Within r2SCAN with a full core hole, an O atom (neighbours Zn at 1.88 Å (which has 3 O), Zn at 1.90 Å (4 O), Zn at 1.92 Å (4 O); 3.35 Å from the defect) at an O vacancy (charge 0; the missing O was bonded to 4 Zn; nearest metals Zn at 1.6 Å, Zn at 1.7 Å, Zn at 1.8 Å, Zn at 2.0 Å and Zn at 3.4 Å) in amorphous In-Zn oxide (In:Zn = 1:5) (remark: such values missed their lab check; a learned potential made the glass) is found to have a shift of the onset of the O K-edge absorption (relative to the same atom without the defect) of -0.49 eV and a shift of the centroid of the O K-edge absorption (relative to the same atom without the defect) of -0.17 eV.
Within LAK with a full core hole on r2SCAN geometries, an O atom (neighbours Ga at 1.88 Å (which has 4 O), Ga at 2.00 Å (5 O), In at 2.18 Å (5 O), In at 2.28 Å (5 O); 2.24 Å from the defect) at an O vacancy (charge 0; the missing O was bonded to 3 In; nearest metals In at 1.7 Å, In at 2.1 Å, In at 2.4 Å, Ga at 2.9 Å and Ga at 3.5 Å) in amorphous InGaZnO4 (cooled at 3 K/ps) (remark: such values missed their lab check; a learned potential made the glass) is found to have a shift of the onset of the O K-edge absorption (relative to the same atom without the defect) of -0.63 eV and a shift of the centroid of the O K-edge absorption (relative to the same atom without the defect) of -0.36 eV.
Within LAK with a full core hole on r2SCAN geometries, an O atom (of a hydroxyl; neighbours Ga at 1.93 Å (which has 5 O), Zn at 2.02 Å (5 O), Zn at 2.14 Å (4 O); H at 0.983 Å; 0.98 Å from the defect) at interstitial H (charge +1; as a hydroxyl; nearest metals Zn at 2.3 Å, Ga at 2.6 Å, Ga at 2.6 Å, Zn at 2.6 Å and Zn at 2.7 Å) in a-Ga-Zn-O (cation ratio Ga:Zn = 1:1) (remark: such values missed their lab check; a learned potential made the glass) is found to have a shift of the onset of the O K-edge absorption (relative to the same atom without the defect) of 1.82 eV and a shift of the centroid of the O K-edge absorption (relative to the same atom without the defect) of 1.03 eV.
Within r2SCAN with a full core hole, an O atom (neighbours Ga at 1.84 Å (which has 4 O), Ga at 1.86 Å (4 O), In at 2.16 Å (5 O); 3.61 Å from the defect) at an O vacancy (charge +2; the missing O was bonded to 1 In and 2 Ga; nearest metals Ga at 1.8 Å, In at 1.9 Å, Ga at 2.9 Å, Ga at 3.2 Å and In at 3.7 Å) in a-In-Ga-O (cation ratio In:Ga = 1:1) (remark: such values missed their lab check; a learned potential made the glass) is found to have a shift of the onset of the O K-edge absorption (relative to the same atom without the defect) of 0.63 eV and a shift of the centroid of the O K-edge absorption (relative to the same atom without the defect) of -0.10 eV.